Calculated properties

| Compound | Space group | System | Theory | Result |
|---|---|---|---|---|
| LuBiO3 | R3c, no. 161 | (11-23) surface | r2SCAN | surface formation energy 1.02 J/m² |
| LuMoC2 | R-3m, no. 166 | - | r2SCAN | mass density 10.34 g cm⁻³; E_hull (compound itself excluded from the hull) 86 meV atom⁻¹; cohesive energy (E_coh) 6.64 eV atom⁻¹; density of states at the Fermi level 0.44 per eV per atom |
| Sc3AsTe3 | Pm-3m, no. 221 | (210) surface | r2SCAN+rVV10 | surface formation energy 0.64 J/m² |
| Sr2Hf7O16 | R-3 | - | r2SCAN+rVV10 | bulk modulus B0 202 GPa |